formula, symmetry, case, functional, result, experimental value
Mo2C, I4/mcm, -, RPA@r²SCAN, energy of formation 0.19 eV/atom, "Mo2C (β, hexagonal, P63/mmc): formation enthalpy -0.159 eV/atom (298 K)"
Mg2Au2Ag, P4/mbm, "Li substituting for Ag, 1 in 8", r²SCAN, density of states within about 0.4 eV of the Fermi level 0.294 states/eV per atom, -